First-principles data

According to PBEsol, VFe3N (P4/mmm, #123) (-0.5% biaxial strain in the (110) plane) (remark: doubtful) has a density of states within about 0.2 eV of the Fermi level of 0.942 states/eV per atom, a spin polarisation near the Fermi level of -5.70 %, a largest spin moment on one atom of 2.220 μB, an energy relative to the unstrained cell of 0.814 meV/atom and a mean in-plane stress, positive in tension of -2.598 GPa.

At the PBE level, PtPdGeSi (P21/m, #11) (+1% biaxial strain in the (001) plane, other dimensions held) shows a density of states within about 0.2 eV of the Fermi level of 0.287 states/eV per atom, an energy relative to the unstrained cell of 2.902 meV/atom and a mean in-plane stress, positive in tension of 3.000 GPa.

At the optB88-vdW level, ZrS (P4/nmm) shows a density of states within about 0.2 eV of the Fermi level of 0.656 states/eV per atom and a mean Fermi velocity of 4.859 10⁵ m/s.

At the LDA level, ZrTi5 (P-6m2, #187) (+3% uniaxial strain along [11-20], other dimensions held) shows a density of states within about 0.2 eV of the Fermi level of 1.102 states/eV per atom.

At the PBEsol level, Sr2VSnS6 (P-3m1, #164) shows a density of states within about 0.2 eV of the Fermi level of 0.349 states/eV per atom, a spin polarisation near the Fermi level of 94.37 % and a largest spin moment on one atom of 1.064 μB.

At the PBEsol level, rock-salt yttrium monosulphide shows a density of states within about 0.2 eV of the Fermi level of 0.437 states/eV per atom, a mean Fermi velocity of 9.025 10⁵ m/s, a Drude plasma energy (mean over directions) of 6.965 eV and a resistivity times mean free path, ρλ (mean over directions) of 9.719 10⁻¹⁶ Ω m².

At the LDA level, HfVNb2N4 (P2/m) (on the lattice of HfTaNb2N4) shows a density of states within about 0.2 eV of the Fermi level of 0.576 states/eV per atom, a spin polarisation near the Fermi level of 8.98 % and a largest spin moment on one atom of 0.378 μB.

At the PBE level, Pt3PdSi4 (Pm) (on the lattice of Pt3NiSi4) shows a density of states within about 0.2 eV of the Fermi level of 0.219 states/eV per atom.

According to RPBE, SiTa (I-4m2, #119) has a density of states within about 0.2 eV of the Fermi level of 0.504 states/eV per atom and a mean Fermi velocity of 6.390 10⁵ m/s.

According to PBE, BaCaGa2Bi2 (P2/m) (+1.2% uniaxial strain along [100]) has a density of states within about 0.2 eV of the Fermi level of 0.356 states/eV per atom.

At the r2SCAN level, CuCd (Pm-3m, #221) (+1.5% biaxial strain in the (001) plane) shows a density of states within about 0.2 eV of the Fermi level of 0.249 states/eV per atom, a mean Fermi velocity of 14.57 10⁵ m/s and a mean in-plane stress, positive in tension of 0.518 GPa.

According to MS2, MoReSe4 (P-6m2, #187) has a density of states within about 0.2 eV of the Fermi level of 0.554 states/eV per atom, a spin polarisation near the Fermi level of 15.95 % and a largest spin moment on one atom of 0.351 μB.

According to SCAN, ZrMoRu2N2 (P4mm) has a density of states within about 0.2 eV of the Fermi level of 0.760 states/eV per atom.

At the PBEsol level, NaTiSSe (Pmm2, #25) (+3% biaxial strain in the (001) plane) shows a density of states within about 0.2 eV of the Fermi level of 0.677 states/eV per atom, a spin polarisation near the Fermi level of 82.51 % and a largest spin moment on one atom of 0.750 μB.

According to PBE, Sr2TiNbO6 (P4/mmm, #123) (+2.25% biaxial strain in the (001) plane, other dimensions held) has a density of states within about 0.2 eV of the Fermi level of 0.222 states/eV per atom, an energy relative to the unstrained cell of 15.21 meV/atom and a mean in-plane stress, positive in tension of 8.302 GPa.

At the r2SCAN level, CuZr (Cm) (+3% biaxial strain in the (010) plane) shows a density of states within about 0.2 eV of the Fermi level of 0.982 states/eV per atom.